Simulation summary

When rhombohedral YLiS2 (R3m, rhombohedral) is calculated with HSE06 hybrid DFT, the calculated minimum direct energy gap is 3.736 eV. When cubic PtTiSi (F-43m, cubic) (at 6 GPa) is calculated with LDA (VWN), the calculated minimum direct energy gap is 1.677 eV. When TiO2 (Pmn21) (on the lattice of HfO2) is calculated with DD-RSH-CAM+SOC, the calculated minimum direct energy gap is 4.264 eV. Experimentally, unstrained TiO2 (anatase, I41/amd) has a smallest direct gap of 3.5 eV. We ran r2SCAN+D3(BJ)-ATM on BaZnTe2O7 (Ama2) (at 5 GPa) and found that its calculated minimum direct energy gap is 2.493 eV.